First-principles data

HSE06 on r2SCAN geometries gives a Ga atom (bonded to 4 O; 3.70 Å from the defect) at interstitial H (charge +1; as a hydroxyl; nearest metals Zn at 2.4 Å, Zn at 2.4 Å, Zn at 2.4 Å, Ga at 2.4 Å and In at 2.7 Å) in amorphous InGaZnO4 of low density (5.53 g/cm³) (remark: such values missed their lab check; a learned potential made the glass) a ⁷¹Ga NMR quadrupolar coupling parameter C_Q of 25.5 MHz. r²SCAN gives a Ga atom (bonded to 5 O; 3.05 Å from the defect) at interstitial H (charge +1; as a hydroxyl; nearest metals Ga at 2.4 Å, Ga at 2.7 Å, In at 2.7 Å, Zn at 2.8 Å and Ga at 2.9 Å) in amorphous oxide with a metal composition of In:Ga:Zn = 2:3:1 (remark: such values missed their lab check; a learned potential made the glass) a ⁷¹Ga NMR quadrupolar coupling parameter C_Q of 19.3 MHz and an electric field gradient asymmetry parameter of 0.04. r2SCAN with semicore states gives a Ga atom (bonded to 5 O at 1.87 to 2.02 Å) in amorphous oxide with a metal composition of In:Ga:Zn = 1:4:1 (pristine, quenched model 1) (remark: such values missed their lab check; a learned potential made the glass) a ⁷¹Ga NMR quadrupolar coupling parameter C_Q of 16.0 MHz. r²SCAN predicts that a Ga atom (bonded to 4 O; 3.28 Å from the defect) at interstitial H (charge -1; as a hydroxyl; nearest metals Zn at 2.5 Å, Zn at 2.6 Å, In at 2.7 Å, Ga at 3.0 Å and Zn at 3.0 Å) in amorphous In-Ga-Zn oxide (In:Ga:Zn = 1:3:6) (remark: such values missed their lab check; a learned potential made the glass; it may ionize in a larger cell; metals trap two of the electrons, and in HSE06 such forms are almost never as stable as charge +1; includes a lasting rearrangement of the glass) has a ⁷¹Ga NMR quadrupolar coupling parameter C_Q of 19.1 MHz and an electric field gradient asymmetry parameter of 0.49. r²SCAN predicts that a Ga atom (bonded to 5 O; 3.96 Å from the defect) at interstitial H (charge +1; as a hydroxyl; nearest metals Ga at 2.3 Å, Ga at 2.4 Å, Ga at 2.4 Å, Ga at 2.8 Å and Ga at 3.0 Å) in Ga2O3 in the amorphous phase (remark: such values missed their lab check; a learned potential made the glass; the sign means little, as η is near 1) has a ⁷¹Ga NMR quadrupolar coupling parameter C_Q of 9.6 MHz and an electric field gradient asymmetry parameter of 0.93. LAK on r2SCAN geometries predicts that a Ga atom (bonded to 4 O; 3.84 Å from the defect) at interstitial H (charge +1; as a hydroxyl; nearest metals Ga at 2.4 Å, Zn at 2.5 Å, Zn at 2.5 Å, Zn at 2.6 Å and Zn at 2.8 Å) in amorphous Ga-Zn oxide (Ga:Zn = 1:2) (remark: such values missed their lab check; a learned potential made the glass; includes a lasting rearrangement of the glass) has a ⁷¹Ga NMR quadrupolar coupling parameter C_Q of 8.6 MHz. HSE06 on r2SCAN geometries predicts that a Ga atom (bonded to 4 O at 1.83 to 1.88 Å) in In-Ga-O in the amorphous phase (In:Ga at. ratio 1:1) (pristine, quenched model 2) (remark: such values missed their lab check; a learned potential made the glass) has a ⁷¹Ga NMR quadrupolar coupling parameter C_Q of 14.8 MHz. HSE06 on r2SCAN geometries predicts that a Ga atom (bonded to 5 O at 1.88 to 2.12 Å) in Ga-Zn-O in the amorphous phase (Ga:Zn at. ratio 5:1) (pristine, quenched model 2) (remark: such values missed their lab check; a learned potential made the glass) has a ⁷¹Ga NMR quadrupolar coupling parameter C_Q of 11.4 MHz. LAK on r2SCAN geometries predicts that a Ga atom (bonded to 4 O; 2.82 Å from the defect) at interstitial H (charge -1; as a hydroxyl; nearest metals Zn at 2.5 Å, Ga at 2.5 Å, In at 2.7 Å, Ga at 2.8 Å and Ga at 2.8 Å) in amorphous oxide with a metal composition of In:Ga:Zn = 2:2:1 (remark: such values missed their lab check; a learned potential made the glass; metals trap two of the electrons, and in HSE06 such forms are almost never as stable as charge +1) has a ⁷¹Ga NMR quadrupolar coupling parameter C_Q of 20.5 MHz. r²SCAN predicts that a Ga atom (bonded to 5 O; to 4 O without the defect; 3.39 Å from the defect) at interstitial H (charge -1; as a hydroxyl; nearest metals Zn at 2.6 Å, Ga at 2.6 Å, Ga at 2.7 Å, In at 3.3 Å and In at 3.3 Å) in amorphous oxide with a metal composition of In:Ga:Zn = 1:3:2 (remark: such values missed their lab check; a learned potential made the glass; metals trap two of the electrons, and in HSE06 such forms are almost never as stable as charge +1) has a ⁷¹Ga NMR quadrupolar coupling parameter C_Q of -29.6 MHz and an electric field gradient asymmetry parameter of 0.38. r²SCAN gives a Ga atom (neighbours O at 1.89, 1.92, 2.01 and 2.08 Å; H at 1.53 Å; nearest metal Ga at 2.77 Å; 1.53 Å from the defect) at an O vacancy holding two H (charge 0; as two H on metals; the missing O was bonded to 3 Ga; nearest metals Ga at 2.0 Å, Ga at 2.0 Å, Ga at 2.5 Å, Ga at 3.2 Å and Ga at 3.6 Å) in In-Ga-O in the amorphous phase (In:Ga at. ratio 1:5) (remark: such values missed their lab check; a learned potential made the glass) a ⁷¹Ga NMR quadrupolar coupling parameter C_Q of -34.2 MHz and an electric field gradient asymmetry parameter of 0.22. r²SCAN gives a Ga atom (bonded to 4 O; 3.93 Å from the defect) (the higher in coupling of 2 such) at an O vacancy holding one H (charge +1; as H on metal; the missing O was bonded to 3 In and 1 Ga; nearest metals Ga at 2.1 Å, In at 2.2 Å, In at 2.3 Å, In at 2.6 Å and Zn at 3.6 Å) in amorphous In-Ga-Zn oxide (In:Ga:Zn = 3:2:1) (remark: such values missed their lab check; a learned potential made the glass) a ⁷¹Ga NMR quadrupolar coupling parameter C_Q of 28.3 MHz and an electric field gradient asymmetry parameter of 0.39. HSE06 on r2SCAN geometries predicts that a Ga atom (bonded to 4 O; 3.42 Å from the defect) at interstitial H (charge +1; as a hydroxyl; nearest metals In at 2.7 Å, Ga at 2.9 Å, In at 2.9 Å, Ga at 3.2 Å and Ga at 3.3 Å) in amorphous In-Ga-Zn oxide (In:Ga:Zn = 1:2:1) (remark: such values missed their lab check; a learned potential made the glass; includes a lasting rearrangement of the glass) has a ⁷¹Ga NMR quadrupolar coupling parameter C_Q of 9.9 MHz. LAK on r2SCAN geometries predicts that a Ga atom (bonded to 4 O at 1.82 to 1.86 Å) (the higher in coupling of 2 such) in amorphous In-Ga oxide (In:Ga = 3:1) (defect-free, quenched sample 4) (remark: such values missed their lab check; a learned potential made the glass) has a ⁷¹Ga NMR quadrupolar coupling parameter C_Q of 14.0 MHz. LAK on r2SCAN geometries gives a Ga atom (bonded to 4 O; 3.49 Å from the defect) at an O vacancy (charge +2; the missing O was bonded to 1 Ga and 2 Zn; nearest metals Zn at 2.4 Å, Zn at 2.5 Å, Ga at 2.7 Å, In at 2.9 Å and Ga at 3.4 Å) in amorphous oxide with a metal composition of In:Ga:Zn = 5:1:3 (remark: such values missed their lab check; a learned potential made the glass) a ⁷¹Ga NMR quadrupolar coupling parameter C_Q of 25.0 MHz. HSE06 on r2SCAN geometries gives a Ga atom (bonded to 4 O; 3.80 Å from the defect) at an O vacancy (charge +2; the missing O was bonded to 1 In and 2 Ga; nearest metals Ga at 1.8 Å, Ga at 2.2 Å, In at 2.7 Å, Ga at 3.5 Å and Ga at 3.5 Å) in In-Ga-O in the amorphous phase (In:Ga at. ratio 1:2) (remark: such values missed their lab check; a learned potential made the glass; includes a lasting rearrangement of the glass) a ⁷¹Ga NMR quadrupolar coupling parameter C_Q of 15.9 MHz. LAK on r2SCAN geometries gives a Ga atom (neighbours O at 1.87, 1.90, 1.92 and 2.01 Å; H at 1.78 Å; nearest metal Ga at 3.13 Å; 1.78 Å from the defect) at an O vacancy holding one H (charge -1; as H on metal; the missing O was bonded to 1 In and 2 Ga; nearest metals Zn at 1.7 Å, In at 1.8 Å, In at 2.3 Å, In at 2.4 Å and Ga at 3.5 Å) in amorphous In-Ga-Zn oxide (In:Ga:Zn = 4:1:1) (remark: such values missed their lab check; a learned potential made the glass; metals trap two of the electrons, and in HSE06 such forms are almost never as stable as charge +1) a ⁷¹Ga NMR quadrupolar coupling parameter C_Q of 9.2 MHz and an electric field gradient asymmetry parameter of 0.52. LAK on r2SCAN geometries predicts that a Ga atom (bonded to 4 O; 3.26 Å from the defect) at interstitial H (charge -1; as H on metal; nearest metals In at 1.8 Å, Ga at 2.4 Å, Zn at 2.6 Å, Zn at 2.7 Å and Ga at 3.3 Å) in amorphous In-Ga-Zn oxide (In:Ga:Zn = 1:1:4) (remark: such values missed their lab check; a learned potential made the glass; usually not the lowest form at this charge) has a ⁷¹Ga NMR quadrupolar coupling parameter C_Q of 13.7 MHz. r²SCAN gives a Ga atom (neighbours O at 1.81, 1.84 and 1.85 Å; H at 1.66 Å; nearest metal Zn at 2.98 Å; 1.66 Å from the defect) at an O vacancy holding one H (charge +1; as H on metal; the missing O was bonded to 1 Ga and 2 Zn; nearest metals Ga at 1.8 Å, Zn at 2.0 Å, Zn at 2.5 Å, Zn at 3.5 Å and Zn at 3.7 Å) in amorphous oxide with a metal composition of In:Ga:Zn = 1:1:2 (remark: such values missed their lab check; a learned potential made the glass) a ⁷¹Ga NMR quadrupolar coupling parameter C_Q of -12.1 MHz and an electric field gradient asymmetry parameter of 0.60. LAK on r2SCAN geometries gives a Ga atom (bonded to 4 O at 1.86 to 1.91 Å) in amorphous oxide with a metal composition of In:Ga:Zn = 2:1:1 (pristine, quenched model 2) (remark: such values missed their lab check; a learned potential made the glass) a ⁷¹Ga NMR quadrupolar coupling parameter C_Q of 21.3 MHz. r²SCAN predicts that a Ga atom (bonded to 5 O at 1.81 to 2.13 Å) in amorphous oxide with a metal composition of In:Ga:Zn = 2:1:2 (pristine, quenched model 2) (remark: such values missed their lab check; a learned potential made the glass) has a ⁷¹Ga NMR quadrupolar coupling parameter C_Q of 24.0 MHz and an electric field gradient asymmetry parameter of 0.88. LAK on r2SCAN geometries predicts that a Ga atom (bonded to 4 O; 2.59 Å from the defect) at an O vacancy (charge +2; the missing O was bonded to 2 In and 1 Ga; nearest metals In at 2.3 Å, In at 2.4 Å, Ga at 2.6 Å, Zn at 3.4 Å and Ga at 3.5 Å) in amorphous oxide with a metal composition of In:Ga:Zn = 3:1:2 (remark: such values missed their lab check; a learned potential made the glass) has a ⁷¹Ga NMR quadrupolar coupling parameter C_Q of -18.9 MHz.